DFT results

When a lithium-for-gallium substitution next to a fluorine-for-oxygen substitution in monoclinic gallia (charge 0, spin 1/2, on the Ga site with 4 O at a mean 1.84 Å and the O site with 3 Ga at a mean 1.91 Å, about C1 symmetry, nucleus: Ga with 6 O at 1.92 to 2.08 Å, 2.02 Å from the atom with the most spin) is calculated with PBEsol on HSE06 geometries (remark: the isotropic part lacks core polarization), the isotropic hyperfine parameter a(⁶⁹Ga) is -53.9 MHz and the b(⁶⁹Ga) (axial hf term, A∥ = a + 2b) is -0.43 MHz.

We ran PBEsol on HSE06 geometries on a gallium vacancy next to a sulfur-for-nitrogen substitution in gallium(III) nitride (GaN) (charge +1, spin 3/2, about C3v symmetry, nucleus: Ga with 4 N at 1.94 to 1.95 Å, 3.49 Å from the atom with the most spin, mean of 3 alike) (remark: the ground state is unsure; the isotropic part lacks core polarization) and found that its isotropic hyperfine parameter a(⁶⁹Ga) is -3.81 MHz and its b(⁶⁹Ga) (axial hf term, A∥ = a + 2b) is 0.22 MHz.

We ran HSE06 on a gallium vacancy next to an oxygen-for-phosphorus substitution in gallium(III) phosphide (GaP) (charge 0, spin 1, about C3v symmetry, nucleus: Ga with 4 P at 2.36 to 2.37 Å, 4.65 Å from the atom with the most spin, mean of 3 alike) (remark: the isotropic part lacks core polarization) and found that its isotropic hyperfine parameter a(⁶⁹Ga) is -4.89 MHz and its b(⁶⁹Ga) (axial hf term, A∥ = a + 2b) is -0.13 MHz.